Calculated properties

When the (20-1) surface of In3AsSe3 (Cm) is calculated with r2SCAN+rVV10 (remark: may be polar), the surface energy γ is 0.57 J m-2.
We ran DFT (r2SCAN) on the (0 1 1) face of Al1 N1 Zr3 (Cmcm) and found that its surface energy γ is 1.93 J m-2.
When the (1 3 1) face of Au1 Ta5 (Cmmm) is calculated with DFT (r2SCAN), the surface energy γ is 2.46 J m-2.
We ran r2SCAN+rVV10 on the (0 0 1) face of Ge1 Hf1 Te1 (P4/nmm) and found that its surface energy γ is 0.23 J m-2.